DFT results

| formula | symmetry | method | remark | net magnetic moment μ [μB per atom] |
|---|---|---|---|---|
| hexagonal Pt₂Te | P6₃/mmc | r2SCAN+rVV10 | - | 0.00 |
| SrAl2O4 | Pnma | r²SCAN | - | 0.00 |
| triclinic Ga₈Ag₇NaO₁₆ | P1 | r2SCANh | - | 0.00 |
| orthorhombic Sc₇AsS₅ | Cmcm | r2SCAN+rVV10 | the magnetic order is undecided | 0.05 |
| Ca10Pb3Bi3 | P-62m | r2SCAN+rVV10 | - | 0.00 |
| rhombohedral Nb₂Sr₃O₈ | R3̄m | r²SCAN | - | 0.00 |
| tetragonal Sc₂SiS | I4₁/amd | HSE06 | - | 0.00 |
| tetragonal MgPrGe | I4/mmm | r²SCAN | 4f moments left out | 0.00 |
| monoclinic Ni₇ZnB₁₆O₃₂ | C2 | r2SCAN+U | - | 0.04 |
| tetragonal Rh₂Li₂C | P4/mmm | r2SCAN+rVV10 | - | 0.00 |
| monoclinic HfCu₂Se₃ | Cc | r²SCAN | - | 0.00 |
| orthorhombic Ni₂Ca₃O₇ | Cmc2₁ | r²SCAN | - | 0.00 |
| triclinic Co₇CdSr₁₆Te₈O₄₈ | P1̄ | r2SCAN+U | the magnetic order is undecided | 0.04 |
| SrRuGe | P4/nmm | r2SCAN+rVV10 | - | 0.00 |
| orthorhombic LiKO | Cmce | PBE0 | - | 0.00 |
| trigonal AlGaN₂ | P3m1 | r2SCAN+rVV10 | - | 0.00 |
| LiSbSe2 | I41/amd | r2SCAN+rVV10 | - | 0.00 |
| cubic AlInPd₂ | Fm3̄m | r²SCAN | - | 0.00 |
| cubic ZnKF₃ | - | r²SCAN | - | 0.00 |
| fluorite-type Sn₂Pt | - | LDA | - | 0.00 |
| tetragonal W₂VO₆ | P4₂/mnm | r²SCAN | - | 0.00 |
| orthorhombic V₂Te₂O₉ | Fdd2 | r2SCAN+rVV10 | - | 0.00 |
| cubic TlSc₃N | Pm3̄m | r2SCAN+rVV10 | - | 0.00 |
| Ca6Ag16N | Im-3m | r²SCAN | - | 0.00 |